Calculated properties

HfGeO4 (Cmmm), at 5 GPa by DD-r2SCANH -> computed E_g (direct) 4.335 eV
AgSbO3 (C2/m) by r²SCAN (remark: doubtful: two programs disagree under PBEsol) -> β (conventional cell) 114.2 degrees
orthorhombic R-13 (Cmc21), under 4 GPa pressure by rVV10 -> atomic volume 13 Å³/atom
tetragonal MgNi (P4/mmm) by HSEsol (remark: without LO-TO splitting) -> ω_max(Γ) 290 cm^-1